DFT results

ZrKTe₂ in No. 160 | r²SCAN | enthalpy of formation -1.16 eV per atom
Y₃Ge₂Si₂ in No. 12 | r2SCAN+SOC (remark: doubtful: it includes the strain energy of another functional's geometry) | enthalpy of formation -0.83 eV per atom
GaIn₈Pt₃ in No. 221 | HSE (remark: doubtful: it includes the strain energy of another functional's geometry) | enthalpy of formation -0.48 eV per atom
ordered Hg₂NI₀.₂₅Cl₀.₇₅ in No. 164 | GGA-PBEsol | enthalpy of formation 0.11 eV per atom
MoTi₃C₄ in No. 166 | GGA-PBEsol | enthalpy of formation -0.73 eV per atom
Zn₂Ca₃Si₄ in No. 12 | DFT-LDA (remark: doubtful: it includes the strain energy of another functional's geometry) | enthalpy of formation -0.50 eV per atom
Ag2HgSiSe4 in Pmn21 | GGA-PBEsol | enthalpy of formation -0.24 eV per atom
ordered Cu₂ZnSn₀.₅Ge₀.₅Se₄ in No. 38 | WC (remark: doubtful: it includes the strain energy of another functional's geometry) | enthalpy of formation -0.35 eV per atom
PdNb in No. 123 | GGA-PBEsol | enthalpy of formation -0.33 eV per atom
Ga₂In₂BAs₅ in No. 160 | r2SCAN+D3(BJ) (remark: doubtful: it includes the strain energy of another functional's geometry) | enthalpy of formation -0.14 eV per atom
Ag8AlGa5 in Pm | GGA-PBEsol | enthalpy of formation -0.03 eV per atom
BiInRb₂I₆ in No. 146 | MACE-MPA-0 (machine-learned potential) | enthalpy of formation -1.06 eV per atom
K2CdSnS4 in I-42m | HSE | enthalpy of formation -0.95 eV per atom
MnW₂Ti in No. 216 | rMS-RPBEl (remark: doubtful: it includes the strain energy of another functional's geometry) | enthalpy of formation -0.05 eV per atom
VMnInF₆ in No. 149 | r2SCAN+rVV10 (remark: doubtful: it includes the strain energy of another functional's geometry) | enthalpy of formation -2.77 eV per atom
pyrite IrS₂ | MACE-MPA-0 (machine-learned potential) | enthalpy of formation -0.35 eV per atom [measured: IrS2 (Pnma): formation enthalpy = -34.6 kcal/mol (298 K)]